According to ωB97X-D3(BJ), the transition state of the gas-phase oxidative addition TaHCp2 + HF → TaH2Cp2F (singlet path) has a F-H distance (breaking bond) of 1.10 Å, a F-H Mayer bond order (breaking bond) of 0.52, a Ta-F distance (forming bond) of 2.33 Å, a Ta-F Mayer bond order (forming bond) of 0.35, a Ta-H distance (forming bond) of 1.92 Å and a Ta-H Mayer bond order (forming bond) of 0.34.